Compound	Symmetry	Case	Theory	Remark	Result
(101)-oriented alpha-cristobalite SiO2 with 4.9 Q3 Si-OH surface sites per nm²	-	band of the Si-O stretch of OH bonded to Si (the lower in wavenumber of 2 such; one mode per cell) at the reacting site after the step O-SiH3* + H2O → O-SiH2(OH)* + H2 (earlier: SiH3(NiPr2) binds at O-H and loses NiPr2 as HNiPr2), cell covering 1.6 square nanometres	rev-vdW-DF2	such values missed their lab check in r2SCAN+rVV10; the product may have lower forms	harmonic vibrational frequency 835 cm⁻¹
Si(111) covered with hydrogen except at the reacting site	-	band of the Si-Ge stretch of GeH3 bonded to Si (mixed with the motion of the slab's own bonds; one mode per cell) at the reacting site after the step GeH4(g) → GeH3* + H* (at two neighbouring top atoms (bare Si and bare Si)), cell covering 1.2 square nanometres	DFT-PBEsol	the product may have lower forms; less sure, as it couples to atoms that were held	harmonic vibrational frequency 395 cm⁻¹
β-Si3N4(0001) with 6.0 NH2 and 6.0 NH per nm²	-	band of the Si-C stretch of CH2 bonded to C and Si (mixed with the skeletal bend at Si bonded to C, two Cl and N; 2 modes per cell) at the reacting site after the step N-H* + Si(nPr)Cl3 → N-Si(nPr)Cl2* + HCl, 1.5 nm² cell	DFT-PBEsol	such values missed their lab check in r2SCAN+rVV10; the product may have lower forms	intensity-weighted ⟨ν̃_harm⟩ 728 cm⁻¹
monoclinic HfO2	P21/c	Si on Hf's site next to Sn on Hf's site, charge -2, C1 symmetry, local vibrational mode: the 2nd highest of 3	DFT-r2SCAN	its lab check passed, but had no case like this; the structure may be metastable in r2SCAN	harmonic frequency 884 cm⁻¹; harmonic frequency with the defect's ²⁸Si replaced by ³⁰Si 877 cm⁻¹